crystal	system	functional	remark	result
extra Mo atom in organosilicate low-k glass (SiCOH) with one methyl group bonded to each Si	total cell charge +2, mean over cells of the lowest-energy site	r2SCAN	the glass is a bond-switching model	Bader charge of Mo 1.47 e; net spin magnetization 4 Bohr magnetons
bare Mo(110)	surface Mo atom (bonded to 10 Mo, and to C and 2 O of the adsorbate; 0.1 Å above the adsorbate-free surface's top heavy atom) beside intact adsorbed CO2, coverage 0.89 per nm²	r²SCAN on r²SCAN+rVV10 geometries	at best metastable, as a reacted form is lower	Bader effective charge of molybdenum in the ground state 0.38 e; net Bader charge of the core-ionized molybdenum atom, core-hole charge included -0.04 e
Si₃N₄(0001) (β phase, NH₂: 6.0 nm⁻², NH: 6.0 nm⁻²)	Mo atom (in Cl4Mo; bonded to 4 Cl, and to N of the surface) of the adsorbed product of the step N-H* + MoCl5 → N-MoCl4* + HCl, coverage = 0.67/nm2	r²SCAN on r²SCAN+rVV10 geometries	the product may have lower forms	Bader effective charge of molybdenum in the ground state 2.06 e; net Bader charge of the core-ionized molybdenum atom, core-hole charge included 1.76 e; on-site spin magnetic moment μs of Mo (ground state, no core hole) 0.88 Bohr magnetons; site-resolved Mo spin moment after core-hole creation 0.82 Bohr magnetons; adsorbate's uptake of Bader electrons in response to core ionisation (overstates the charge transfer) 0.58
one Mo atom on free-standing graphene with a divacancy rebuilt as three pentagons and three heptagons	where it lands	r²SCAN+rVV10	-	Bader charge of Mo 0.97 e; Hirshfeld spin population of Mo, N↑ − N↓ 2.31 Bohr magnetons; net spin magnetization 2 Bohr magnetons; r_min(Mo–C) 2.00 angstrom